formula; symmetry; case; functional; remark; result
monoclinic Ga2Al3As4Sb; Cm; Sn replacing Ga (next to 1 As and 3 Sb), 1/6 substitution; r²SCAN+rVV10; doubtful: it includes the strain energy of another functional's geometry; ΔE_sub 1.6 eV
beta-Si3N4; P63/m; neutral Si vacancy, 28-atom cell, Si-rich; PBE+D3; doubtful: it includes the strain energy of another functional's geometry; energy of formation 11.2 eV
Ga2Te2ClI; P2/m; -; PBE+D3(BJ); without LO-TO splitting; maximum zone-center phonon frequency (no LO-TO splitting) 354 cm-1
monoclinic TaTe2; C2/m; neutral Te vacancy (site 1 of 3), 27-atom cell, Te-rich growth conditions; PBE+D3(BJ); -; energy of formation 2.8 eV